LAK gives monoclinic PtPdS4 (P2_1/c) (remark: doubtful: it includes the strain energy of another functional's geometry) a formation energy of -0.43 eV per atom.